Computed values

Task: estimate the DFT-LDA result for Ag2SiTe3 in Cmc21.
Answer: mean atomic volume 29.0 Å³/atom

Task: estimate the LAK result for CsKBr2 in Fm-3m.
Answer: CBM effective mass 0.34 m₀

Task: estimate the DFT (PBEsol) result for barium copper yttrium selenide (BaCuYSe3) in P2_1/m, #11.
Answer: θ_D^el 250.8 K

Q: What does rVV10 give for BiTlSe3 in R3m?
A: The lowest optical phonon frequency at Γ (imaginary shown as negative) is 33.35 cm^-1.